Computed values

Within optB88-vdW on rev-vdW-DF2 geometries, an ordered monolayer of the carboxylic acid C5H10O2 (R-COOH → RCOO* + ½ H2, R = butyl) on clean Ti(0001) (remark: not checked against measurements; r2SCAN+rVV10's magnetism here may be an artefact; a small difference, which magnifies errors; at one density or more, a carboxylate has bent over, and binds through its carbon too; at one density or more, without spin, though the layer may be magnetic) is found to have a reaction energy per added molecule (on going from 3.85 to 4.49 per nm², negative if favourable) of -5.3 eV and a reaction energy per added molecule (on going from 4.49 to 5.39 per nm², negative if favourable) of -3.2 eV.
An O atom (in C2H3O2; bonded to C, and to Zn of the surface) of reacted acetic acid (split into C2H3O2 (on Zn) and H (on O)) on hydroxylated wurtzite ZnO(10$\bar{1}$0) (OH_t 3.0 nm⁻², OH_br 3.0 nm⁻², H$_{2}$O 3.0 nm⁻²) (adsorption density 0.75 nm⁻²) was studied in r2SCAN ΔSCF on r2SCAN+rVV10 geometries (remark: not checked against measurements; other products may be lower), where its core-level O 1s binding-energy shift (relative to O bonded to C in gaseous AcOH) equals -1.87 eV, its initial-state part of the O 1s shift (relative to O bonded to C in gaseous AcOH) equals 0.02 eV and its final-state (screening) part of the O 1s shift (relative to O bonded to C in gaseous AcOH) equals -1.89 eV.
Within binary-encounter-Bethe (BEB) theory on G0W0 levels//ωB97X-D3(BJ), gaseous TaF3 (name: tantalum trifluoride) (remark: not checked against measurements) is found to have a total electron-impact ionization cross section at 8 eV of 0.0210 Å², a total electron-impact ionization cross section at 10 eV of 0.533 Å², a total electron-impact ionization cross section at 12 eV of 1.00 Å², a total electron-impact ionization cross section at 15 eV of 1.55 Å², a total electron-impact ionization cross section at 20 eV of 2.84 Å² and a total electron-impact ionization cross section at 30 eV of 5.12 Å².
Within hybrid DFT (HSE06), As on the N site adjacent to Fe on the Ga site in GaN (gallium nitride) (charge +1, spin 2, about C3v symmetry, nucleus: As with 1 Fe at 2.30 Å and 3 Ga at 2.32 Å, part of the defect, 2.3 Å from the atom with the most spin) (remark: may be spin-contaminated; the isotropic part lacks core polarization; in a test radical the isotropic part was over 25% off the all-electron value) is found to have a principal ⁷⁵As hyperfine value (smallest in size) of -33.1 MHz, a principal ⁷⁵As hyperfine value (middle in size) of 48.5 MHz and a principal ⁷⁵As hyperfine value (largest in size) of 48.5 MHz.
An O atom (bonded to 2 Si at 1.62 to 1.67 Å with an angle of 119°; 3.1 Å from the defect's centre; 0.4 Å into the amorphous SiO2 from the interface) at a Ge dangling bond (backed by two Si and one Ge) (charge 0; spin moment 1 μB; 1.4 Å into the Si0.25Ge0.75 from the interface) in a stack of SiO$_{2}$/relaxed Si$_{0.25}$Ge$_{0.75}$(001) was studied in PBEsol ΔSCF on HSE06 geometries (remark: atoms' shifts narrowly missed their lab check; one small model of the interface; the alloy is an ordered stand-in; the mean of any spin-split line), where its core-level O 1s binding-energy shift (relative to the same atom without the defect) equals -0.05 eV.
Within collision-limit rate theory on CCSD(T)//ωB97X-D3(BJ), the vapor-phase ligand metathesis of NbH$_{3}$Cl$_{2}$ with BH$_{3}$ giving NbH$_{4}$Cl and BH$_{2}$Cl (remark: not checked against measurements; no saddle was found, and the real rate may be far lower; the pair may be trapped as a complex) is found to have a log10 of an upper bound on the rate constant in cm³ molecule⁻¹ s⁻¹ (100 °C, high-pressure limit) of -25.0, a log10 of an upper bound on the rate constant in cm³ molecule⁻¹ s⁻¹ (200 °C, high-pressure limit) of -21.4, a log10 of an upper bound on the rate constant in cm³ molecule⁻¹ s⁻¹ (300 °C, high-pressure limit) of -19.0 and a log10 of an upper bound on the rate constant in cm³ molecule⁻¹ s⁻¹ (400 °C, high-pressure limit) of -17.4.
Within r2SCAN on HSE06 geometries, Li on the Ga site adjacent to Zr on the Ga site in monoclinic gallium oxide (q = 0, S = 1/2, 4-fold and 6-fold coordinated Ga sites with mean O–Ga distances of 1.84 and 2.00 Å, approximate C1 symmetry) is found to have a net spin on all the Ga atoms of -0.02 electrons, a net spin on all the Li atoms of 0.00 electrons, a net spin on all the O atoms of 1.03 electrons and a net spin on all the Zr atoms of 0.00 electrons.
Within DFT (LDA), GaN in the NaCl (B1) structure containing 4.17% beryllium and 4.17% silicon on the metal sites (fully relaxed Ga$_{44}$Be$_{2}$Si$_{2}$N$_{48}$ supercell, one special quasi-random structure) (remark: the same calculation in r2SCAN+rVV10 missed its lab check) is found to have an energy relative to the wurtzite phase of 876.6 meV per formula unit.
Within DFT (r2SCAN), an ordered alloy with Sc on 1 of 16 Cu sites in Cu (copper) (Fm$\bar{3}$m, cubic) (Cu$_{15}$Sc, neutral, Im-3m symmetry) is found to have a mean lattice constant a (of the host's cell) of 3.634 Å.
Within DFT (PBEsol), a single oxygen atom on the (10$\bar{1}$0) face of ruthenium (remark: not checked against measurements) is found to have an adsorption energy from the free atom (negative if bound) of -6.303 eV.
Within HSE06 on r2SCAN geometries, an O atom (bonded to 1 In and 2 Ga; 2.88 Å from the defect) at interstitial H (charge -1; as H on metal; nearest metals Ga at 1.7 Å, In at 2.1 Å, Ga at 2.5 Å, Ga at 3.1 Å and Ga at 3.4 Å) in indium gallium oxide (amorphous, 1 In per 2 Ga) (remark: such values missed their lab check; a learned potential made the glass; usually not the lowest form at this charge) is found to have a quadrupole coupling C_Q of ¹⁷O of 5.62 MHz.
An N atom (bonded to 2 C and Si) of intact adsorbed SiH(NMe2)3 on clean ($\bar{1}$11)-oriented monoclinic ZrO$_{2}$ surface (adsorption density 0.75 nm⁻²) was studied in HSE06 ΔSCF on r2SCAN+rVV10 geometries (remark: not checked against measurements), where its core-level N 1s binding-energy shift (relative to N bonded to 2 C and Si in gaseous SiH(NMe2)3) equals -0.71 eV.
Within DFT (PBEsol), a single W adatom on Al(111) with In in a quarter of its top layer (remark: the same calculation in r2SCAN+rVV10 missed its lab check on metal adatoms; the adatom is metastable, as it's lower once it enters or rearranges the surface; functionals disagree on its spin; the added element's arrangement is assumed) is found to have an adsorption energy from the free atom (negative if bound) of -5.666 eV.
Within r2SCAN+rVV10, tetragonal (P42/nmc) Hf0.5Zr0.5O2 with Pr on 12.5% of the cation sites and compensating vacancies on 3.12% of the O sites (stress-free, one quasi-random Hf14Zr14Pr4O62 cell) (remark: this method missed its lab check; the tetragonal cell is distorted, and is tetragonal only on average) is found to have a mean static permittivity (at fixed strain) of 36.8, a lowest principal static permittivity (at fixed strain) of 25.5, a middle principal static permittivity (at fixed strain) of 38.6 and a highest principal static permittivity (at fixed strain) of 46.4.
Al(CH$_{3}$)F on the Al/Rh-terminated (110) surface of RhAl at an initial Al(CH$_{3}$) coverage of 6.9 nm⁻² (supercell area of 1.01 nm²) was studied in r2SCAN+rVV10//rev-vdW-DF2 (remark: the same calculation in rev-vdW-DF2 missed its lab check on clean surfaces; the layer rearranges into a higher form than its reference, and a lower one may exist; an adsorbed state may be short-lived), where its formation energy (against Al(s), CH4(g), HF(g) and H2(g)) equals -1.15 eV and its change in adsorption energy from the clean surface (positive if weaker) equals 1.44 eV.
One Kr atom in vitreous Ta$_{2}$O$_{5}$ (guest in the most stable position of one cell, its centre 2.81 Å from the nearest atom of the empty glass, nearest guest–host pair Kr–O at 2.96 Å) was studied in rev-vdW-DF2 on r2SCAN+rVV10 geometries (remark: not checked against measurements; a learned potential made the glass), where its solution energy (from the free gas, negative if bound) equals 0.27 eV.